DFT results

- amorphous indium zinc oxide with an atomic In:Zn ratio of 1:5, non-defective cell, melt-quench realization 5: LAK ΔSCF on r²SCAN geometries (remark: such values missed their lab check; a learned potential made the glass) Δ(ΔBE) vs. crystalline In₂O₃ (mean O 1s BE minus mean In 3d BE) 0.00 eV, Δ(ΔBE) vs. crystalline ZnO (mean O 1s BE minus mean Zn 2p BE) -0.43 eV
- Ru(dmbd)(CO)3 adsorbed on Ru(0001) precovered with 7.5 CO per nm², 1.59 nm² cell, dmbd: 2,3-dimethylbutadiene: RPBE//rev-vdW-DF2 (remark: the same calculation in rev-vdW-DF2 missed its lab check on clean surfaces; a ligand is bound by another atom than usual; an adsorbed state may be short-lived) change in adsorbate binding energy from the clean surface (positive = weakened, negative = strengthened) 1.62 eV
- NbN (P-6m2), Cl interstitial (Clᵢ), Cl on the N site with the host atom pushed off it, p(HCl) = p(H₂) = 1 bar, assuming no compound formation: PBEsol on rescaled r²SCAN geometries (remark: not checked against measurements; the small cell strains the interstitial, raising its energy) common logarithm of the equilibrium Cl-to-host atom ratio in solid solution at 100 °C -123.4, common logarithm of the equilibrium Cl-to-host atom ratio in solid solution at 400 °C -70.7, common logarithm of the equilibrium Cl-to-host atom ratio in solid solution at 800 °C -46.1
- N_O-H complex near the amorphous Al₂O₃/bixbyite In₂O₃(001) interface, in bixbyite In₂O₃, 7.2 Å from interface 1: HSE06 (remark: one site in one model; the defect moves or rebonds away from this site; an unsure charge correction; the passivant doesn't stay bonded at the defect; a nearby site is lower; a lower state of another sort isn't counted; not checked against measurements) energy required to remove the H atom to a free neutral atom at fixed defect charge +4 3.22 eV
- amorphous In2O3, O atom (bonded to 3 In; 2.52 Å from the defect) at an O vacancy holding two H (charge 0; as two H on metals; the missing O was bonded to 3 In; nearest metals In at 2.2 Å, In at 2.3 Å, In at 2.4 Å, In at 3.2 Å and In at 3.2 Å): HSE06 on r²SCAN geometries (remark: such values missed their lab check; a learned potential made the glass) ¹⁷O C_Q 5.37 MHz
- unsupported 6-cation-layer Hf₀.₅Zr₀.₅O₂ (-111) slab cleaved from the monoclinic P21/c phase, Hf and Zr in alternate planes, 2×1 cell, bare, doped with 1 Si for Hf per 88 Å² cell, dopants in the outermost cation layer: r²SCAN+rVV10 (remark: this method missed its lab check) segregation energy, E(Si at this site) − E(Si at slab center) -1.315 eV per Si
- bare monoclinic HfO₂(-111) substrate, ordered monolayer of the carboxylic acid C12H25NO2 (R-COOH → RCOO* + H*, R = 11-aminoundecyl, H* on a surface anion), surface density 2.29 molecules per nm², 1 in each cell: optB88-vdW on rev-vdW-DF2 geometries (remark: this kind of calculation missed its lab check; such changes were mostly too negative) ΔWF upon coating (vacuum-level offset, band bending not included) -2.02 eV
- FeCl₂(10-14), reaction Fe(NH3)* + 2 Cl* → Fe vacancy + FeCl2(NH3)(g) at a top Fe atom (originally bonded to 5 Cl), surface unit cell of 1.50 nm²: r²SCAN+rVV10 (remark: not checked against measurements; includes a rearrangement of the surface; the vacancy's form may be peculiar to r2SCAN+rVV10) E_des of the etch product 2.19 eV
- amorphous Ta₂O₅ capacitor with TiN(001) electrodes and 5.2 excess O atoms per nm², added O atom (bonded to 2 Ti at 1.82 to 1.95 Å and 1 Ta at 2.18 Å; 1.8 Å into the amorphous Ta2O5 from the electrode's outer plane) at interstitial O (1.8 Å into the amorphous Ta2O5 from the electrode's outer plane) in a stack: PBEsol ΔSCF on r²SCAN geometries (remark: atoms' shifts narrowly missed their lab check; one small model of the interface; includes a wider rearrangement of the stack; the shift's zero is unsure by a few tenths of an eV) O 1s XPS chemical shift from the mean binding energy 3–5.5 Å from the metal electrode in defect-free amorphous Ta₂O₅ -0.46 eV, frozen-orbital (initial-state) contribution to the O 1s BE shift relative to the mean line of defect-free amorphous Ta₂O₅ at 3–5.5 Å from the metal 0.25 eV, final-state (screening) contribution to the O 1s binding-energy shift with respect to the mean peak position 3–5.5 Å from the metal in amorphous Ta₂O₅ without the defect -0.71 eV
- amorphous Ga-Zn oxide (Ga:Zn = 2:1), Ga atom (bonded to 4 O; 3.90 Å from the defect) at an O vacancy with one H 2.2 Å away (charge -1; as H on metal; the missing O was bonded to 2 Ga and 1 Zn; the metals nearest to the vacant site are Ga at 1.2 Å, Zn at 1.9 Å, Ga at 2.4 Å, Ga at 2.7 Å and Zn at 3.1 Å): LAK on r²SCAN geometries (remark: such values missed their lab check; a learned potential made the glass; metals trap two of the electrons) ⁷¹Ga NMR quadrupolar coupling parameter C_Q 26.7 MHz
- TiAl₃ (I4/mmm), argon trapped by the titanium vacancy, Ar adjacent to 12 Al: r²SCAN Ar Bader charge -0.39 e, argon atomic volume V from Bader partitioning 17.5 Å^3
- Ir (Fm-3m), vacancy-assisted Ca migration, occupying the Ir lattice site, associated with a missing Ir atom: RPBE on r²SCAN geometries (remark: not checked against measurements) migration energy for three-dimensional diffusion 2.30 eV, energy of the highest solute–vacancy exchange transition state above the lowest-energy solute–vacancy pair 0.61 eV, Eb(solute–vacancy), with Eb > 0 for attraction 0.35 eV